The (100) surface plane of BaAl₂Te₄ (barium aluminum telluride) [P4/nbm] (4.2 Å film) was studied in HSE, where its calculated direct gap Eg,dir equals 2.910 eV.
Within GGA-PBEsol, V₃GaC (vanadium gallium carbide) [Cmcm] is found to have a N(E) within ~0.4 eV of EF of 0.673 states/eV per atom.
A neutral F vacancy (6-fold site) in LaF2I [R-3m] (32-atom cell) was studied in rVV10, where its calculated largest energy gap near the Fermi level equals 2.027 eV and its calculated HOMO-LUMO gap equals 0.565 eV.
P substituting for S in Zr4CuSe4S4 [I-4m2] (1 in 8) was studied in HSE, where its N(E) within ~0.4 eV of EF equals 0.198 states/eV per atom.
Within mBEEF, Sc incorporated on the Cu sublattice in Cu₃AsS₄ [P4̄3m] (1 in 12) (remark: doubtful: the cell isn't fully relaxed) is found to have a N(E) within ~0.4 eV of EF of 0.339 states/eV per atom.
Within HSE, the (110) surface plane of HfPdAgIn intermetallic [F4̄3m] (9.3 Å film) is found to have a N(E) within ~0.2 eV of EF of 0.472 states/eV per atom.
A neutral S vacancy (site 1 of 3) in Cd6S5Se [C2] (36-atom cell) was studied in r2SCAN50, where its calculated largest energy gap near the Fermi level equals 4.815 eV and its calculated HOMO-LUMO gap equals 4.815 eV.
Within HISS, the (10-10) surface of MgLaCu2Ga2 [P-3m1] (11.0 Å film) (remark: doubtful: it includes the strain energy of another functional's geometry) is found to have an E_surf of 1.41 J/m^2.